Calculated properties

Q: What does HSE06+D3(BJ) give for 2H-tantalum disulfide (space group P63/mmc) (-0.5% biaxial strain parallel to (0001))?
A: The calculated band gap is 0.0 eV.